Computed values

r2SCAN+rVV10 run on initially bare bixbyite Y2O3(111), after replacing 6.2 O per nm² by 2 Cl each, 1.94 nm² cell (remark: a rebuilt layer, which a real surface needn't reach; from a provisional projection) finished: Cl-Y ICOHP (avg.), added Cl attached to 3 Y = -2.51 eV, mean ICOBI per Cl–Y bond, added Cl with 3 Y neighbors = 0.36